isolated Pb atom in bulk Cu subjected to −0.5 GPa at 300 °C | GGA-PBEsol (remark: positive pressure is hydrostatic tension) | relaxation volume of the impurity atom 13.5 Å3 | effective attempt frequency 2.24 THz
Hf on nitride planes Al·Al·Ga·Al·Al·Ga·Al·Al·Ga·Al·Al on GaN at −1% strain, In in channel plane 2 | PBE (remark: planes in order from the GaN) | sheet density 17.6 10¹²/cm² | avg. barrier height 1.23 eV | minimum rumpling of a nitride plane 0.59 angstrom | depth of the channel electron gas 3.75 angstrom | sub-band splitting 0.917 eV